Computed values

[DFT (LDA)] Mo1 S8 Ti1 V1 W1 in Pmm2, No. 25 (remark: doubtful: it includes the strain energy of another functional's geometry): energy of mixing from V2WMoS8 and Ti2WMoS8 in the Pmm2 structure = 2.732 meV/atom